With r2SCAN+rVV10 on rescaled r2SCAN geometries, we obtain for hydrogen in an interstitial position in Ag (Fm-3m) (competing low-energy geometry, H–Ag coordination number 4, d(H–nearest ideal Ag site) = 1.78 Å) (remark: not checked against measurements) an energy relative to the most stable r2SCAN site (H with 6 Ag neighbors) excluding zero-point energy of 0.08 eV.
With PBEsol on rescaled r2SCAN geometries, we obtain for hydrogen in an interstitial position in Ti2AlN (P6_3/mmc) (a further low-energy configuration, hydrogen surrounded by 3 titanium, 3 aluminum and 1 nitrogen atoms, 2.03 Å off the nearest undisplaced titanium position) (remark: not checked against measurements) an energy relative to the most stable r2SCAN site (H with 1 Al and 3 Ti neighbors) excluding zero-point energy of -0.01 eV.
With RPBE on rescaled r2SCAN geometries, we obtain for interstitial H in TiAlN2 (I41/amd) (another low site, H next to 1 N, 1.00 Å from the nearest ideal N site) (remark: not checked against measurements) a relative energy (above r2SCAN's most stable site, which has H next to 2 Ti and 4 N and 2 Al; without zero-point energy) of 0.10 eV.
With DFT-r2SCAN, we obtain for hydrogen in an interstitial position in W (Pm-3n) (competing low-energy geometry, H–W coordination number 4, d(H–nearest ideal W site) = 1.79 Å) (remark: not checked against measurements) an energy relative to the most stable r2SCAN site (H with 4 W neighbors) excluding zero-point energy of 0.23 eV.
With r2SCAN+rVV10 on rescaled r2SCAN geometries, we obtain for hydrogen in an interstitial position in Mo3Al (Pm-3n) (another low-lying interstitial site, hydrogen adjacent to 3 molybdenum and 1 aluminum atoms, 1.70 Å from the nearest molybdenum position in the perfect crystal) (remark: not checked against measurements) an energy relative to the most stable r2SCAN site (H with 3 Mo and 1 Al neighbors) excluding zero-point energy of 0.17 eV.
With RPBE on rescaled r2SCAN geometries, we obtain for hydrogen in an interstitial position in Zr (P6_3/mmc) (competing low-energy geometry, H–Zr coordination number 6, d(H–nearest ideal Zr site) = 2.27 Å) (remark: not checked against measurements) an energy relative to the most stable r2SCAN site (H with 4 Zr neighbors) excluding zero-point energy of 0.08 eV.
Calculations on nitrogen in an interstitial position in Pd (Fm-3m) (competing low-energy geometry, N–Pd coordination number 6, d(N–nearest ideal Pd site) = 1.96 Å) with DFT-r2SCAN (remark: not checked against measurements; run without spin, though r2SCAN would give the crystal moments) yield an energy relative to the most stable r2SCAN site (N with 4 Pd neighbors) excluding zero-point energy of 0.02 eV.
Calculations on interstitial H in Pd2Si (P-62m) (another low site, H next to 3 Pd and 1 Si, 1.66 Å from the nearest ideal Pd site) with RPBE on rescaled r2SCAN geometries (remark: not checked against measurements) yield an energy relative to the most stable r2SCAN site (H with 4 Pd neighbors) excluding zero-point energy of 0.04 eV.
With r2SCAN+rVV10 on rescaled r2SCAN geometries, we obtain for hydrogen in an interstitial position in V2AlC (P6_3/mmc) (other low-energy H position, 1 Al + 3 V coordination, distance to nearest ideal Al site 1.53 Å) (remark: not checked against measurements) a relative energy (above r2SCAN's most stable site, which has H next to 3 V and 3 Al and 1 C; without zero-point energy) of 0.08 eV.
With DFT-r2SCAN, we obtain for interstitial B in RhSi (Pnma) (another low site, B next to 3 Rh and 4 Si, 1.66 Å from the nearest ideal Rh site) (remark: not checked against measurements) an energy relative to the most stable r2SCAN site (B with 4 Si and 5 Rh neighbors) excluding zero-point energy of 0.12 eV.